Within LDA (VWN), AlPt$_{2}$Pd$_{2}$ (C2/m, #12) is found to have an electronic density of states near the Fermi level (within about 0.2 eV) of 0.807 states/eV per atom.